First-principles data

Compound & System & Method & Remark & E_seg vs. substitutional solute in bulk Cu (E_seg < 0: segregation favored) [eV] \\
\hline
Mn at a Σ = 13 (510)[001] symmetric tilt GB in face-centred cubic Cu & substituting for Cu 1.9 Å from the boundary plane, one solute atom per 0.98 nm² & DFT-r2SCAN & this method missed its lab check & -0.07 \\